At the PBE+D3(BJ) level, MoSTe [R3m] (-1.5% biaxial strain in the (0001) plane) (remark: without LO-TO splitting) shows a highest Γ-point phonon frequency of 418 cm-1. According to rSCAN, Bh CoPt (at 4 GPa) has a total magnetic moment per atom of 1.2 μB/atom. In experiments on CoPt (tetragonal, P4/mmm) at ambient pressure, the saturation moment per atom is 1.18 μB (low temperature). At the PBE+D3(BJ) level, 3R-MoS2 [R3m] (+1.5% biaxial strain in the (0001) plane) shows a lowest optical-branch frequency at the BZ center (negative for an imaginary mode) of 282.3 cm-1. At the PBE+D3(BJ) level, In$_{2}$Ga$_{3}$AlP$_{6}$ [P3m1] shows a calculated direct gap E$_{g}$,dir of 0.894 eV. According to PBE+D3(BJ), ReW3S4Se4 [P3m1] (external pressure of 4 GPa) has an atomic volume of 17 A^3/atom. According to GGA-PBE, KYAg$_{8}$ [C2/m] (-4.5% (001) biaxial strain) (remark: doubtful) has a strain energy E$_{s}$ of 8.938 meV atom⁻¹. According to GGA-PBEsol, NaLaZr$_{2}$O$_{6}$ [Cm] has an atomic volume of 14 A^3/atom. According to PBE+U, HoGd4Tl3 [I4/mcm] has a ΔH$_{f}$ of -0.3 eV per atom. According to PET-OMAD-S (machine-learned potential), Sn$_{3}$GePb$_{3}$ [Cm] (remark: without LO-TO splitting) has a highest Γ-point phonon frequency of 191 cm-1. At the optB88-vdW level, body-centered cubic Pt shows a N(E) within ~0.2 eV of E$_{F}$ of 1.017 states/eV per atom, a ⟨v$_{F}$⟩ of 6.559 10⁵ m/s and an energy with respect to the hexagonal close-packed structure of 27.48 meV atom⁻¹. According to r²SCAN, an ultrathin sheet of ordered W$_{0.5}$Mo$_{0.5}$SSe (uniaxially strained by +3.2% along a shortest lattice vector) has an EA of 4.3 eV. At the GGA-PBEsol level, LaLuSc$_{2}$O$_{6}$ [Pm] (remark: doubtful) shows a hole conductivity effective mass (directional harmonic mean) of 1.267 m_0. At the rev-vdW-DF2 level, WPtSe$_{4}$ [Pmn2$_{1}$] shows a density ρ of 9.023 g/cm³, an average nearest-neighbor distance ⟨d$_{NN}$⟩ of 2.514 Å, an a-axis lattice constant of 3.472 Å, a b of 6.055 Å, a length of lattice vector c of 12.16 Å and a mean Pt-site bond distance (CN = 6) of 2.599 Å. According to GGA-PBEsol, ordered Si$_{0.5}$Ge$_{0.5}$ [Cm] (at 1.5 GPa) has an a-axis lattice constant of 12.95 Å, a b of 3.908 Å, a length of lattice vector c of 5.521 Å, a density ρ of 3.968 g/cm³, an average nearest-neighbor distance ⟨d$_{NN}$⟩ of 2.369 Å and a distance from germanium to the closest atom in its first coordination shell of 2.390 Å. At the LDA level, Bi2CdS4 [I-42d] (at 4 GPa) shows a calculated direct gap E$_{g}$,dir of 1.216 eV. According to GGA-PBEsol, PbHfO$_{2}$S [Pmm2] has an a-axis lattice constant of 4.087 Å, a b of 5.102 Å, a length of lattice vector c of 4.087 Å, a density ρ of 8.764 g/cm³, an average nearest-neighbor distance ⟨d$_{NN}$⟩ of 2.313 Å and a distance from oxygen to the closest atom in its first coordination shell of 2.043 Å. At the GGA-PBEsol level, Mg3PAs [Cmme] (+2.4% uniaxial strain along [001]) shows a longest Mg bond length in the first coordination shell of 2.692 Å and an average lateral strain of -0.550 %. According to PET-OMat-S (machine-learned potential), EuGe$_{2}$ [P$\bar{3}$m1] has a ΔH$_{f}$ of -0.6 eV per atom. At the GGA-PBEsol level, SnGe2 [P3m1] shows a N(E) within ~0.2 eV of E$_{F}$ of 0.069 states/eV per atom, a G$_{H}$ of 32.42 GPa, a Young's modulus E in the Hill approximation of 81.51 GPa, an elastic stiffness constant C$_{11}$ of 102.2 GPa, an elastic stiffness constant C$_{12}$ of 34.93 GPa and an elastic stiffness constant C$_{13}$ of 29.65 GPa. At the LDA level, LiNa$_{2}$CuSe$_{2}$ [P$\bar{6}$m2] shows a calculated direct gap E$_{g}$,dir of 0.442 eV. According to PBE+rVV10L, Ba$_{3}$ZrTi$_{2}$O$_{9}$ [P4/mmm] (+3% (100) biaxial strain) has a calculated direct gap E$_{g}$,dir of 1.855 eV. According to LDA, orthorhombic LaTaO$_{4}$ (+1.5% (001) biaxial strain) (remark: doubtful) has a hole conductivity effective mass (directional harmonic mean) of 2.315 m_0. According to GGA-PBE, MoFe$_{2}$Al [I4/mmm] (-4.5% biaxial (001) strain at constant perpendicular cell length) has a total magnetic moment per atom of 0.0 μB/atom. According to PET-OMat-S (machine-learned potential), KLaZr$_{2}$Se$_{6}$ [P4/mmm] (at 4.5 GPa) has an atomic volume of 27 A^3/atom.